Computed values

## polar orthorhombic Pca21 phase of Hf0.5Zr0.5O2 with selenium on 1.56% of the anion sites, σ = 0, Hf16Zr16O63Se SQS (one configuration), homogeneous P reversal through P4_2/nmc
r2SCAN+rVV10 results
remark: this method missed its lab check; the tetragonal structure is distorted; real films switch at far lower fields
forward-switching intrinsic Ec, from the steepest gradient of the energy–polarization path: 15.4 MV/cm
intrinsic coercive field for backward switching, from the steepest slope of the energy path: 13.6 MV/cm

## self-trapped holes (a peroxide at charge +2) in amorphous InGaZnO4 (cooled at 270 K/ps), mean over sites at the top of the valence band
HISS results
remark: a learned potential made the glass; not checked against measurements, and a related check on crystals missed
(0/+2) CTL above the VBM: 1.28 eV

## hydroxylated anatase TiO2(001), with 4.7 terminal OH per nm², N atom (in C9H24N3Ti; bonded to 2 C and Ti; one of 3 alike) of the adsorbed product of the step O-H* + Ti(NEtMe)4 → O-Ti(NEtMe)3* + HNEtMe, coverage 0.78 per nm²
HSE06 ΔSCF on r2SCAN+rVV10 geometries results
remark: its lab check passed, but had no case like this; the real surface's full reconstruction is left out; the product may have lower forms
binding energy Eb of the nitrogen 1s level with respect to the vacuum level of the surface without adsorbates (calibrated to one measured line): 402.87 eV

## gas-phase dissociation Sc(tBu)Cl2 → ScCl2 + tBu
CCSD(T)//ωB97X-D3(BJ) results
remark: not checked against measurements
dissociation energy at 0 K: 3.05 eV

## one HCl molecule on free-standing monolayer 1H-MoS2 with a hole of one ring (three Mo and three S columns)
HSE06-D3(BJ) on r2SCAN+rVV10 geometries results
remark: r2SCAN+rVV10 missed its lab check on the few such cases measured; the empty sheet may be in a higher spin state; one such state, which may not be the lowest
dissociative chemisorption energy with respect to the gas-phase reference: -2.83 eV

## C_2O≡Si• near the interface of SiO2 on 3C-SiC(001), 0.8 Å into the 3C-SiC from interface 2
DFT-HSE06 results
remark: one site in one model; this method failed its lab check
transition level above valence band of 3C-SiC (+1/0): 1.85 eV
transition level below conduction band of 3C-SiC (+1/0): 0.37 eV
+1/0 CTL referenced to the VBM of amorphous SiO2: 3.95 eV
(+1/0) charge transition level below the CBM of amorphous SiO2: 3.52 eV

## pristine Mo(110), O atom (bonded to N, and to Mo of the surface) of intact adsorbed Co(CO)3(NO), θ = 0.89 nm⁻²
r2SCAN+rVV10 results
O-N bond distance: 1.36 Å
d(O–Mo_surf): 2.06 Å
perpendicular height above the outermost heavy atom of the adsorbate-free substrate: 2.1 Å

## indium gallium oxide (amorphous, 1 In per 5 Ga), O atom (bonded to 3 Ga at 1.85 to 1.89 Å) (the higher in coupling of 2 such), defect-free quenched configuration #4
HSE06 on r2SCAN geometries results
remark: such values missed their lab check; a learned potential made the glass
electric quadrupole coupling constant C_Q of the O-17 nucleus: 6.83 MHz

## wurtzite AlN [P63mc], Mg on Al's site next to interstitial H, charge -1, spin 1/2, about Cs symmetry, nucleus: Al with 4 N at 1.87 to 1.92 Å and 1 H at 1.97 Å, 1.97 Å from the atom with the most spin, mean of 2 alike
PBEsol on HSE06 geometries results
remark: this charge is never the stable one
²⁷Al nuclear quadrupole coupling constant (NQCC): -1.53 MHz
Voronoi spin population of the atom: 0.008 electrons

## indium zinc oxide (amorphous, 1 In per 5 Zn), Zn atom (with a share of the trapped electrons; neighbours O at 1.95 and 2.00 Å; nearest metal Zn at 2.37 Å; 4.43 Å from the defect) at interstitial H (charge -1; as a hydroxyl; nearest metals Zn at 2.4 Å, Zn at 2.5 Å, Zn at 2.7 Å, Zn at 2.8 Å and Zn at 2.8 Å)
DFT-r2SCAN results
remark: a learned potential made the glass; it may ionize in a larger cell; metals trap two of the electrons, and in HSE06 such forms are almost never as stable as charge +1
additional s electron count in the atom's sphere compared with its defect-free value: 0.18

## hydrogen interstitial close to the amorphous Al2O3/amorphous SiO2 interface, amorphous Al2O3 layer, 2.6 Å away from interface 1, bonded to 1 oxygen when the charge is +1 and to 2 aluminum when it is -1
DFT-HSE06 results
remark: one site in one model; its depth differs with its charge; this method missed its lab check
+1/-1 CTL referenced to the VBM of amorphous Al2O3: 3.62 eV
(+1/-1) charge transition level below the CBM of amorphous Al2O3: 1.81 eV
+1/-1 CTL referenced to the VBM of amorphous SiO2: 4.14 eV
(+1/-1) charge transition level below the CBM of amorphous SiO2: 3.33 eV

## indium gallium oxide (amorphous, 3 In per 1 Ga), O atom (neighbours Ga at 1.90 Å (which has 5 O), In at 2.06 Å (5 O), In at 2.12 Å (6 O); 2.75 Å from the defect) at interstitial H (charge -1; as H on metal; nearest metals In at 1.8 Å, In at 2.0 Å, Ga at 2.9 Å, In at 3.1 Å and In at 3.3 Å)
LAK on r2SCAN geometries results
remark: such values missed their lab check; a learned potential made the glass; usually not the lowest form at this charge
electric quadrupole coupling constant C_Q of the O-17 nucleus: 3.91 MHz
ηQ: 0.75

## SiH3SiH2* on Mo3Si(110) (Si-terminated) with 5.9 I per nm² pre-adsorbed, in-plane cell area 1.35 nm²
optB88-vdW//rev-vdW-DF2 results
remark: the same calculation in rev-vdW-DF2 missed its lab check on clean surfaces; an adsorbate has partly split
E_ads − E_ads(clean surface), positive if weaker: 1.80 eV

## N on O's site in a stack of monoclinic HfO2(010) between TiN(001) electrodes with 3.7 more O per nm², 7.3 Å from the electrode's outer plane at interface 1, in the monoclinic HfO2, at a site bonded to 3 Hf, 9.4×10¹³ per cm²
DFT-HSE06 results
remark: one site in one model; not checked against measurements
defect formation energy, EF set by the metal electrode, μ from the total energies of the N2 and O2 molecules: 3.93 eV

## single Zr atom on unsupported 1H-phase MoTe2 monolayer with one substitutional O at an upper-face Te site, initial adsorption site, atom arriving from below
r2SCAN+rVV10 results
remark: this method missed its lab check
z − z_mid, with z_mid the mid-plane of the sheet: -3.52 Å

## wurtzite Al0.75Sc0.25N with Mg on 8.33% of the cation sites and Zr on 8.33% of the cation sites, stress-free, one quasi-random Al28Sc12Zr4Mg4N48 cell, uniform polarization reversal through the layered hexagonal structure
r2SCAN+rVV10 results
mean anion shift relative to the cation sublattice: 1.010 Å
Z* of an anion averaged over its travel: -3.03 e

## SiO2-on-silicon system with (001) substrate orientation, Si atom (bonded to 1 F at 1.58 Å and 3 O at 1.60 to 1.63 Å; bonded to the added F; 1.9 Å into the amorphous SiO2 from the interface) at a regular Si-Si bond with added 2 F (charge 0; 1.1 Å into the amorphous SiO2 from the interface) in a stack
DFT-HSE06 results
remark: one small model of the interface; atoms move off their sites
IAO partial charge on Si in the ground state: 1.88 e

## fluorinated monoclinic ZrO2(-111), with 18.0 F per nm², reaction Zr* + 4 F* + 3 CH3SH(g) → Zr vacancy + ZrF(SCH3)3(g) + 3 HF(g) at a top Zr atom (originally bonded to 6 F; already out on the surface, 6.4 Å from its lattice site), in a rebuilt form of the surface, 1.33 nm² cell
RPBE//r2SCAN+rVV10 results
remark: r2SCAN+rVV10 missed its lab check on which materials etch; the surface has many rebuilt forms, and lower ones may exist; the surface is metastable, as it has a lower form
energy of the overall reaction per atom removed: 3.87 eV

## bare Si(100) in the buckled-dimer p(2×2) phase, reaction H2O → OH* + H* (dissociative adsorption), in-plane supercell area of 1.18 nm²
r2SCAN+rVV10 results
remark: not checked against measurements
initial-state adsorption energy ΔE_ads (negative if energetically favourable): -0.95 eV
reaction energy referenced to the separated reactants, for the most favourable site found: -2.73 eV

## monoclinic ZrO2(-111) hydroxylated to 4.5 bridged OH groups/nm², O atom (bonded to H and P; donating an H bond to O; one of 2 alike) of intact adsorbed BuPO3H2, θ = 0.75 nm⁻²
r2SCAN+rVV10 results
remark: at best metastable, as a reacted form is lower
O-H bond distance: 1.04 Å
O-P bond distance: 1.56 Å
H···O distance of the donated hydrogen bond: 1.51 Å
perpendicular height above the outermost heavy atom of the adsorbate-free substrate: 2.0 Å

## SiH3 adsorbed on Ni-terminated δ-Ni2Si(100) (axes b < a < c) precovered with 7.6 CH3 per nm², 1.05 nm² cell
optB88-vdW//rev-vdW-DF2 results
remark: the same calculation in rev-vdW-DF2 missed its lab check on clean surfaces; the search may have missed a lower arrangement of the layer
formation energy referenced to gas-phase SiH4 and H2: -0.10 eV
E_ads − E_ads(clean surface), positive if weaker: 1.54 eV

## transition state of the gas-phase ligand exchange NbCp(CO)4 + AlCl3 → NbCl(CO)4 + AlCpCl2, singlet pathway, elementary step 1 of 2
ωB97X-D3(BJ) results
r_Al–C (bond formed during the reaction): 2.08 Å
Mayer bond order of the new Al–C bond made by the reaction: 0.65

## CoCp2 adsorbed on 4H-SiC(0001), with one H on each top Si atom, non-dissociative adsorption, θ = 1.02 nm⁻²
HSE06-D3//r2SCAN+rVV10 results
remark: not checked against measurements; the gap nearly closes, so it's sensitive to the cell and method
adsorption energy, defined as E(adsorbate/surface) − E(surface) − E(free adsorbate): -0.45 eV

## ClF3 on clean InP(110), non-dissociative adsorption, θ = 0.68 nm⁻²
RPBE-D3//r2SCAN+rVV10 results
remark: the same calculation in r2SCAN+rVV10 missed its lab check; at best metastable, as a reacted form is lower in r2SCAN+rVV10
adsorption energy, defined as E(adsorbate/surface) − E(surface) − E(free adsorbate): -1.16 eV